Simulation summary

SnBe2GeAs4 (space group No. 82) was studied in r2SCANh, where its calculated Eg equals 1.4 eV.
Ru6WSi5 (space group No. 65) was studied in HSEsol, where its calculated Eg equals 0.0 eV.